DFT results

- 4H-SiC (P63mc), ruthenium dopant on a silicon site, 4H polytype, charge +1, spin 1/2, on the hexagonal site of Si, about C1 symmetry, nucleus: Si with 4 C at 1.87 to 1.90 Å, 3.11 Å from the atom with the most spin: r2SCAN on HSE06 geometries (remark: sensitive to the k-mesh; rough, as it's sensitive to the k-mesh; the isotropic part lacks core polarization) isotropic ²⁹Si hyperfine coupling a -18.1 MHz, axial ²⁹Si hyperfine coupling b (A∥ = a + 2b) -2.56 MHz